Computed values

At the r2SCAN+rVV10 level, GeFBr [Pmn21] shows a V/N of 21.5 Å³/atom.